Computed values

formula  space group  system  theory  remark  result  experimental value
ordered Mg0.4Zn0.6O  Imm2, No. 44  -  mBJ  -  calculated widest gap in the density of states around E_F 3.202 eV; calculated energy of the lowest unoccupied state relative to the highest occupied state 3.202 eV  Mg0.4Zn0.6O (alloy, wurtzite, P63mc): optical gap 4.35 eV (film, 298 K, approximate, excitonic absorption edge, barrier layers, optical transmittance)
tantalum monoboride (0 0 1) surface  Fm-3m, No. 225  11.5 Å thin film  PET-OMAD-S (machine-learned potential)  -  surface formation energy 2.3 J m⁻²  -
Ba2ZrNbO6  P4/mmm  neutral O vacancy (next to 1 Nb and 1 Zr), 30-atom cell, from the pure elements  PW91  doubtful: it includes the strain energy of another functional's geometry  defect formation energy 6.5 eV  -
ordered Sn0.5Si0.5O2  Pmn21, No. 31  -  PBE+U  -  atomic volume 10 Å³ per atom  -